Q: What does r²SCAN+rVV10 give for orthorhombic Pca2₁ ZrO2 ((011)-oriented film, -1% biaxial strain)?
A: The average Born effective charge of Zr is 5.38 e and the average Born effective charge of O is -2.69 e.